Co2BiO6 [P-31m, trigonal] / r²SCAN / mean atomic volume: 10.5 Å^3/atom
HfSi2C3 [P3m1, trigonal], Al at the Si position (AlSi) (site 4 of 4), dopant: Al, 25% / TASK (remark: doubtful) / net spin magnetisation per cell: 0.094 μB / maximum site-projected spin moment: 0.030 μB
RbIF [I4/mmm] / r²SCAN / lattice constant a: 4.178 Å / c lattice constant: 20.97 Å / crystallographic density Dx: 4.199 g/cm^3 / mean distance to the closest neighbouring atom: 2.660 Å / min. internuclear distance: 2.625 Å
Zr6GaBi2 [P-62m], neutral Zr-on-Bi antisite, 27-atom cell, from the pure elements / r²SCAN / formation enthalpy: 3.20 eV
MnAu4Al2 [I4/mmm, tetragonal], neutral Mn vacancy (VMn), 28-atom host supercell / r²SCAN (remark: doubtful) / net spin magnetisation per cell: 4.362 μB
YInBi2 [P4/mmm, tetragonal] / GGA-PBEsol / mean atomic volume: 27.9 Å^3/atom
Os3O6Br5Cl [Fmm2, orthorhombic] / r²SCAN+D3(BJ) / mean atomic volume: 20.4 Å^3/atom
Cs2AgGaCl6 [Fm-3m], (110) surface, 10.8 Å film / LDA (remark: doubtful: it includes the strain energy of another functional's geometry) / γ_surf: 0.29 J/m^2